Q: What does HSE06 give for hexagonal perovskite Ba3Cr2WO9?
A: The calculated band-gap energy is 3.3 eV.

Task: estimate the r²SCAN result for LiNb7O12 (P2_1/c, No. 14).
Answer: calculated band-gap energy 0.2 eV